AcPdTeO$_{6}$ [P$\bar{3}$1c] | r²SCAN shifted to the HSE06 gap | onset of direct absorption at 10 per μm 2.71 eV
Cs2CrCl5·4H2O [C2/c] | r²SCAN+U shifted to the HSE06 gap | onset of direct absorption at 10 per μm 6.04 eV
AuNbS$_{3}$ [P2$_{1}$/m] | r²SCAN+rVV10 shifted to the HSE06 gap | onset of direct absorption at 10 per μm 1.26 eV
RaLuFe4O7 [P1] | r²SCAN+U shifted to the HSE06 gap | onset of direct absorption at 10 per μm 2.70 eV